Calculated properties

At the binary-encounter-Bethe (BEB) theory on G0W0 levels//ωB97X-D3(BJ) level, gaseous As(O)H (name: hydridooxoarsenic) (remark: not checked against measurements) shows a total electron-impact ionization cross section at 100 eV of 5.54 Å², a total electron-impact ionization cross section at 200 eV of 4.41 Å², a total electron-impact ionization cross section at 500 eV of 2.60 Å² and a total electron-impact ionization cross section at 1000 eV of 1.57 Å².
At the HSE06 on r²SCAN geometries level, a Zn atom (bonded to 4 O; 3.85 Å from the defect) at an O vacancy (charge +2; the missing O was bonded to 4 Zn; nearest metals Zn at 1.7 Å, Zn at 2.4 Å, Zn at 2.7 Å, Zn at 2.9 Å and In at 3.1 Å) in amorphous In-Zn-O with In:Zn = 1:5 (remark: such values missed their lab check; a learned potential made the glass; includes a lasting rearrangement of the glass) shows a ⁶⁷Zn NMR quadrupolar coupling parameter C_Q of 30.1 MHz.
According to HSE06 on r²SCAN+rVV10 geometries, 2H-MoTe2 (P63/mmc) with Ta on 4.17% of the Mo sites (5.4×10²⁰ cm⁻³) (bulk layered crystal, periodic array of neutral dopants, at the undoped r2SCAN+rVV10 lattice, no spin-orbit coupling) (remark: not checked against measurements) has a ΔE_V on doping (host-core aligned) of 0.064 eV, a Bloch character retained by the valence band edge of 97 %, a VBM weight on Ta of 2.4 %, a shift of the conduction band minimum on doping, referenced to the host atomic cores of 0.026 eV, an unfolded spectral weight of the conduction band minimum of 97 % and a Ta contribution to the conduction band minimum of 0.7 %.
According to rev-vdW-DF2, the band of the Ge-O stretch of O bonded to Ge and Mo (one mode per cell) at the reacting site before the step MoO2Cl* → MoO2* + Cl* (earlier: MoO2Cl2 dissociates at its bond to Cl) on clean germanium (100) surface with p(2×2) dimer buckling (A_cell = 1.3 nm²) (remark: not checked against measurements) has an I_IR per cell (E ⊥ surface) of 4.5 km/mol.
According to DFT (LDA), anatase-phase TiO₂ with 2 Al substituted for Ti and 1 O atom removed in a cell of 32 formula units (lowest-energy config. found, stress = 0, SG C2/m, ideal anatase axes, a ≤ b, single domain, const. strain, T = 0 K) (remark: the same calculation in r2SCAN+rVV10 missed its lab check) has an orientationally averaged static dielectric constant of 38.5, a total (electronic + ionic) dielectric constant along a of 42.4, a static dielectric tensor component ε_bb of 48.2 and a static permittivity ε_c of 25.0.
According to HSE06-D3(BJ)//r²SCAN+rVV10, the reaction GeCl4(g) + H* → GeCl3* + HCl(g) (exchange with a surface group; the two bonds swap partners) at a surface Ge atom next to Si on 2×1-reconstructed silicon (001) surface passivated with hydrogen (lateral cell size 2.36 nm²) (remark: its k-points omit Γ, so the gap may be too wide) has a computed thin-slab band gap including surface states before the reaction of 2.42 eV, a top of the slab's occupied states referenced to vacuum before the step of -5.61 eV, a pre-reaction slab LUMO (vs. vacuum) of -3.20 eV, a computed thin-slab band gap including surface states after the reaction and removal of any gaseous product of 2.41 eV, a post-reaction HOMO level of the slab relative to E_vac (any gaseous by-product removed) of -5.95 eV and an energy of the slab's lowest unoccupied state relative to the vacuum level after reaction and removal of any gas-phase product of -3.55 eV.
According to DD-r²SCAN, Pd substituting for Ga in CuAu-I ordered InGaAs₂ (total magnetization (μB): 0 for q = +1, 1 for q = 0) (remark: from an extrapolated curve; such barriers missed their lab check, and real ones can be far lower) has a classical electron-capture energy barrier from the crossing of the configuration-coordinate curves, initial charge +1 of 0.79 eV.
According to DFT (r2SCAN), an O atom (bonded to 4 In at 2.12 to 2.42 Å) in amorphous In₂O₃ (sample 6, generated by quenching, no defect introduced) (remark: such values missed their lab check; a learned potential made the glass) has a ¹⁷O quadrupole coupling constant (C_Q) of 1.67 MHz and an asymmetry η_Q of the quadrupole coupling tensor of 0.24.
According to ωB97M-V/C-PCM//B3LYP-D4, the HCl-assisted oxidation by H₂O₂ in water of the Si-Ge bond in a SiH₃-GeH₃ cluster representing SiGe (concerted oxidation pathway, 3 extra explicit waters, 1 mol L⁻¹ pre-associated etchant) (remark: this method missed its lab check; ωB97M-V's barriers for Ge and SiGe are far above those from measured etch rates) has an activation free energy at 25 °C (largest rise from the reactants or any earlier minimum) of 132.9 kJ mol⁻¹ and a log10 of the Eyring rate constant per bond (s⁻¹) at 25 °C and 1 M preassociated etchant of -10.5.
At the rev-vdW-DF2 level, CH₃CH₂O on Mo(110) with 1.8 preadsorbed CH₂CHCHCH₂ per nm² (lateral cell area: 1.12 nm²) (remark: the layer has a lower arrangement that the search missed) shows a minimum adsorbate–surface O–Mo distance of 2.15 Å, a d(C–H) in the adsorbate of 1.10 Å, an adsorbate C–C bond length of 1.51 Å and a d(C–O) in the adsorbate of 1.45 Å.
According to DFT (r2SCAN), an O atom (bonded to 4 In at 2.07 to 2.36 Å) in amorphous In-Ga-Zn oxide (In:Ga:Zn = 4:1:1) (defect-free, quenched sample 5) (remark: such values missed their lab check; a learned potential made the glass) has a ¹⁷O quadrupole coupling constant (C_Q) of 2.83 MHz and an asymmetry η_Q of the quadrupole coupling tensor of 0.87.
At the DFT (r2SCAN) level, Cl migration by the interstitial mechanism in Ti5Si3 (space group P63/mcm) (remark: not checked against measurements) shows a diffusion barrier along [001] without ZPE correction of 2.97 eV and an E_m along [001] (with ZPE) of 2.97 eV.